{"compound": "aqueous cleavage of the Ge-Ge bond of GeH3-GeH3 (a cluster model of germanium) by water", "system": "+3 explicit H2O, pure H2O, direct, no adduct", "method": "ωB97M-V/C-PCM//B3LYP-D4", "remark": "this method missed its lab check; the change with temperature is unreliable; rough, as its top isn't a saddle; ωB97M-V's barriers for Ge and SiGe are far above those from measured etch rates", "log10 of the reaction rate per bond in 1/s from the Eyring equation for pure water at 80 °C": -15.4, "log10 of the reaction rate per bond in 1/s from the Eyring equation for pure water at 160 °C": -11.3}
{"compound": "splitting of surface-bound MoO₂Br into surface-bound MoO₂ and one bromine adatom on the (001) face of beta-Mo₂N terminated by molybdenum and nitrogen", "method": "optB88-vdW//rev-vdW-DF2", "remark": "the same calculation in rev-vdW-DF2 missed its lab check; the barrier may be too low, as DFT didn't follow the whole path", "reaction barrier measured from the adsorbed reactant [eV]": 0.58}